crystal	symmetry	case	functional	remark	result	expt.
ZrHfS₄	-	neutral Hf-on-Zr antisite defect in a sheet, 36-atom cell	PBEsol	-	thickness between the outermost atoms 2.898 angstrom; mean outward NN displacement Δr around the defect -0.021 angstrom; maximum change in position of a host atom 0.022 angstrom	-
TiZrN₂	#166	neutral N self-interstitial, 28-atom cell	PBEsol	-	density of states within about 0.4 eV of the Fermi energy 0.347 states/eV per atom	-
CuNiCo	#156	-	EAM (force field)	without LO-TO splitting	highest phonon wavenumber at q = 0 (without LO–TO splitting) 271 cm⁻¹	-
CuPt-type AlInP₂	-	-	PBEsol	-	computed min. direct gap 1.365 eV	Al0.5In0.5P (alloy, F-43m): smallest direct gap 2.61 eV (film, 6e+17 carriers per cm³, p-type cladding layer in laser structure, photoreflectance)
Ge₃Si₂	#8	-	r²SCAN	-	length of lattice vector a 20.47 angstrom; length of lattice vector b 3.941 angstrom; lattice parameter c 5.568 angstrom; interaxial angle β in the conventional cell 105.8 deg	-
Ti₂ZrBa₃O₉	#38	P dopant on an O site (next to 2 Ti), 5.56% P	PBE	-	computed HOMO-LUMO gap 0.000 eV	-
CsCl-type ruthenium monosilicide	#221	-	PBEsol	-	length of lattice vector a 2.910 angstrom	a = 2.909 Å (CsCl type)
In₆Se₅S	#8	2D form, 2 layers	PBE+D3(BJ)	-	cleaving energy 0.30 J/m2	-